Calculations on ThHf2O6 (C2/m) with GGA-PBEsol yield a lowest optical phonon frequency at Γ (imaginary shown as negative) of 98.06 cm-1, an average high-frequency dielectric constant of 4.348 and a zero-frequency electronic refractive index (directional average) of 2.085.
Measurements on MgSnO3 (phase not stated) find an optical gap of 3.38 eV (film, direct allowed, spray-deposited from 1:1 Mg:Sn solution, annealed at 500 C, Tauc plot). With GW (G0W0 from PBE), we obtain for ilmenite-type MgSnO3 (R-3) a theoretical Eg of 4.8 eV.
Calculations on monoclinic NiCoNa2O3 (C2/c) with PBE+U yield a largest on-site spin moment of 2.610 Bohr magnetons.
Calculations on orthorhombic NbTiS4 (Cmmm) with GGA-PBE yield an average volume per atom of 20 A^3/atom.
With GGA-PBE, we obtain for Bi2O2Se (I4/mmm) (+1.6% biaxial strain in the (110) plane) (remark: doubtful: it includes the strain energy of another functional's geometry) an E_strain of -4.664 meV/atom.
With GGA-PBEsol, we obtain for KNbO3 (Pm-3m) (remark: doubtful) a shortest distance between niobium and a neighbouring atom of 1.990 Å.
Calculations on a nanosheet of ordered Hf0.5Zr0.5S2 (in-plane strain: -1.5%, biaxial) with PW91 yield a theoretical Eg of 1.0 eV.
With SevenNet-l3i5 (machine-learned potential), we obtain for orthorhombic Al4AgNi2Co (Pmmm) (remark: doubtful: it relaxed to a cell whose proportions differ from the given one's by over 8%; without LO-TO splitting) an ω_max(Γ) of 374 cm-1.
With vdW-DF-cx, we obtain for monoclinic ordered Sn0.5Ge0.5Se2 (P2/m) (ε_biax = +1.5% in the (100) plane) a theoretical Eg of 0.0 eV.
Experimentally, BN (cubic, F-43m) has a shear modulus of 405 GPa (polycrystal, 298 K, binderless sintered, grain size 2-12 um). Experimentally, BN (phase not stated) has a Young's modulus of 33.9 GPa (ceramic, 296 K, hot-pressed, perpendicular orientation). Calculations on hexagonal BN (boron nitride) (P-6m2) with GFN1-xTB (tight binding) yield a G_VRH of 78.57 GPa, a Hill-averaged Young's modulus of 195.0 GPa, an elastic modulus C11 of 836.7 GPa, an elastic modulus C12 of 238.6 GPa, an elastic modulus C13 of 0.99 GPa and an elastic modulus C33 of 10.42 GPa.
Calculations on monoclinic PtMoTi2Si4 (Pm) (+3% biaxial strain in (001), no Poisson relaxation) with WC yield a density of states N(E) averaged over approximately EF ± 0.2 eV of 0.724 states/eV per atom.
Calculations on trigonal ordered Sn0.5Ge0.5O2 (P321) with r²SCAN yield a ρ of 3.448 g/cc, an average nearest-neighbour interatomic distance of 1.815 Å, a unit-cell parameter a of 5.367 Å, a unit-cell edge length c of 9.860 Å and an average nearest-neighbor distance at the 4-coordinate Ge site of 1.742 Å.